{"formula": "Br₂F₄GeNa₂Sn", "sg": "#6", "xc": "PET-MAD-S 1.6 (machine-learned potential)", "remark": "doubtful: the cell and its end members may not have kept one structure", "energy of mixing ΔE_mix (reference states: NaSnF₂Br and NaGeF₂Br, both in space group P21/m) [meV per atom]": 1.602}